Computed values

With r2SCAN on PBEsol geometries, we obtain for boron atoms randomly occupying carbon lattice sites in cubic TaC (tantalum(IV) carbide) (Fm-3m) (2.9 per 100 lattice sites, or 6% of the C sites) a rough share of the projected density of states at the Fermi level (on Ta) of 85 %, a rough share of the projected density of states at the Fermi level (on C) of 14 % and a rough share of the projected density of states at the Fermi level (on B) of 1 %.
With r2SCAN on PBEsol geometries, we obtain for silicon atoms randomly occupying rhodium lattice sites in orthorhombic RhSi (rhodium monosilicide) (Pnma) (3.0 per 100 lattice sites, or 6% of the Rh sites) (remark: a cell changed shape, which a film might not allow) a rough share of the projected density of states at the Fermi level (on Si) of 15 % and a rough share of the projected density of states at the Fermi level (on Rh) of 85 %.
With r2SCAN on PBEsol geometries, we obtain for random vacancies on the Nb sublattice of tetragonal Al3Nb (niobium trialuminide) (I4/mmm) (D022 structure, 6.2 per 100 lattice sites, or 25% of the Nb sites) a rough share of the projected density of states at the Fermi level (on Al) of 30 % and a rough share of the projected density of states at the Fermi level (on Nb) of 70 %.
Calculations on random vacancies on the Si sublattice of orthorhombic ZrSi2 (zirconium disilicide) (Cmcm) (11.8 per 100 lattice sites, or 18% of the Si sites) with r2SCAN on PBEsol geometries yield a rough share of the projected density of states at the Fermi level (on Zr) of 78 % and a rough share of the projected density of states at the Fermi level (on Si) of 22 %.
With r2SCAN on PBEsol geometries, we obtain for randomly placed Ni vacancies in NiSi (Pnma) (12.0 per 100 lattice sites, or 24% of the Ni sites) (remark: a cell changed shape, which a film might not allow) a rough share of the projected density of states at the Fermi level (on Ni) of 74 % and a rough share of the projected density of states at the Fermi level (on Si) of 26 %.
With r2SCAN on PBEsol geometries, we obtain for a random distribution of interstitial nitrogen in cubic Al3Sc (scandium trialuminide) (Pm-3m) (12.0 per 100 lattice sites) a rough share of the projected density of states at the Fermi level (on Sc) of 60 %, a rough share of the projected density of states at the Fermi level (on Al) of 33 % and a rough share of the projected density of states at the Fermi level (on N) of 8 %.
With r2SCAN on PBEsol geometries, we obtain for randomly placed Al atoms on Mo sites in Mo2N (I41/amd) (12.0 per 100 lattice sites, or 18% of the Mo sites) (remark: the perfect host distorts too; even the perfect host changes shape in PBEsol, so it may not keep this structure) a rough share of the projected density of states at the Fermi level (on Mo) of 93 %, a rough share of the projected density of states at the Fermi level (on N) of 7 % and a rough share of the projected density of states at the Fermi level (on Al) of 1 %.
Calculations on amorphous Ir80P20 (melt-quenched) with r2SCAN on PBEsol geometries (remark: a learned potential made the glass) yield a rough share of the projected density of states at the Fermi level (on Ir) of 98 % and a rough share of the projected density of states at the Fermi level (on P) of 2 %.
With r2SCAN on PBEsol geometries, we obtain for aluminum atoms randomly occupying copper lattice sites in monoclinic CuAl (C2/m) (3.0 per 100 lattice sites, or 6% of the Cu sites) a rough share of the projected density of states at the Fermi level (on Al) of 29 % and a rough share of the projected density of states at the Fermi level (on Cu) of 71 %.
With r2SCAN on PBEsol geometries, we obtain for amorphous Ru65Al35 (melt-quenched) (remark: a learned potential made the glass) a rough share of the projected density of states at the Fermi level (on Ru) of 99 % and a rough share of the projected density of states at the Fermi level (on Al) of 1 %.
With r2SCAN on PBEsol geometries, we obtain for a random distribution of interstitial carbon in cubic W (wolfram) (Im-3m) (6.0 per 100 lattice sites) a rough share of the projected density of states at the Fermi level (on W) of 99 % and a rough share of the projected density of states at the Fermi level (on C) of 1 %.
With r2SCAN on PBEsol geometries, we obtain for random vacancies on the Si sublattice of orthorhombic TiSi2 (titanium disilicide) (Fddd) (11.9 per 100 lattice sites, or 18% of the Si sites) (remark: the lattice partly rebuilt itself on relaxing; a cell changed shape, which a film might not allow; not fully relaxed) a rough share of the projected density of states at the Fermi level (on Ti) of 86 % and a rough share of the projected density of states at the Fermi level (on Si) of 14 %.
With r2SCAN on PBEsol geometries, we obtain for a random distribution of interstitial hydrogen in cubic NiSi2 (nickel disilicide) (Fm-3m) (2.9 per 100 lattice sites) a rough share of the projected density of states at the Fermi level (on Ni) of 66 %, a rough share of the projected density of states at the Fermi level (on Si) of 34 % and a rough share of the projected density of states at the Fermi level (on H) of 0.0 %.
With r2SCAN on PBEsol geometries, we obtain for a random distribution of interstitial nitrogen in cubic IrAl (Pm-3m) (6.1 per 100 lattice sites, begun on the site that a DFT search chose) (remark: the interstitials may not be on their most stable site; many interstitials left their starting site; a cell changed shape, which a film might not allow; not fully relaxed) a rough share of the projected density of states at the Fermi level (on Ir) of 95 %, a rough share of the projected density of states at the Fermi level (on Al) of 2 % and a rough share of the projected density of states at the Fermi level (on N) of 3 %.
Calculations on random vacancies on the Pd sublattice of trigonal Pd2Al3 (P-3m1) (6.0 per 100 lattice sites, or 15% of the Pd sites) with r2SCAN on PBEsol geometries yield a rough share of the projected density of states at the Fermi level (on Al) of 27 % and a rough share of the projected density of states at the Fermi level (on Pd) of 73 %.
With r2SCAN on PBEsol geometries, we obtain for randomly placed Al atoms on Ru sites in Ru (P63/mmc) (6.2 per 100 lattice sites) a rough share of the projected density of states at the Fermi level (on Ru) of 100 % and a rough share of the projected density of states at the Fermi level (on Al) of 0.0 %.
With r2SCAN on PBEsol geometries, we obtain for randomly placed Ni vacancies in NiAl (Pm-3m) (6.1 per 100 lattice sites, or 12% of the Ni sites) a rough share of the projected density of states at the Fermi level (on Ni) of 90 % and a rough share of the projected density of states at the Fermi level (on Al) of 10 %.
Calculations on randomly placed interstitial O atoms in Ir (Fm-3m) (12.0 per 100 lattice sites) with r2SCAN on PBEsol geometries yield a rough share of the projected density of states at the Fermi level (on Ir) of 99 % and a rough share of the projected density of states at the Fermi level (on O) of 1 %.
Calculations on random vacancies on the Cu sublattice of orthorhombic Cu3Al (Pmmn) (6.2 per 100 lattice sites, or 8% of the Cu sites) with r2SCAN on PBEsol geometries (remark: a cell changed shape, which a film might not allow) yield a rough share of the projected density of states at the Fermi level (on Al) of 12 % and a rough share of the projected density of states at the Fermi level (on Cu) of 89 %.
With r2SCAN on PBEsol geometries, we obtain for site-exchange disorder in tetragonal Al3Ti (titanium trialuminide) (I4/mmm) (D022 structure, long-range order parameter 0.50, where 1 is ordered and 0 random) (remark: a cell changed shape, which a film might not allow) a rough share of the projected density of states at the Fermi level (on Ti) of 84 % and a rough share of the projected density of states at the Fermi level (on Al) of 16 %.
Calculations on randomly placed Si atoms on W sites in WC (P-6m2) (5.9 per 100 lattice sites, or 12% of the W sites) with r2SCAN on PBEsol geometries (remark: some light atoms bonded to each other) yield a rough share of the projected density of states at the Fermi level (on W) of 82 %, a rough share of the projected density of states at the Fermi level (on C) of 18 % and a rough share of the projected density of states at the Fermi level (on Si) of 1 %.
With r2SCAN on PBEsol geometries, we obtain for random vacancies on the Zr sublattice of tetragonal Al3Zr (zirconium trialuminide) (I4/mmm) (D023 structure, 2.9 per 100 lattice sites, or 12% of the Zr sites) a rough share of the projected density of states at the Fermi level (on Zr) of 69 % and a rough share of the projected density of states at the Fermi level (on Al) of 31 %.
With r2SCAN on PBEsol geometries, we obtain for antisite disorder in Mo3Al (Pm-3n) (long-range order parameter 0.75, where 1 is ordered and 0 random) a rough share of the projected density of states at the Fermi level (on Al) of 1 % and a rough share of the projected density of states at the Fermi level (on Mo) of 99 %.
With r2SCAN on PBEsol geometries, we obtain for Cu80P20 (amorphous) (melt-quenched) (remark: a learned potential made the glass) a rough share of the projected density of states at the Fermi level (on Cu) of 83 % and a rough share of the projected density of states at the Fermi level (on P) of 17 %.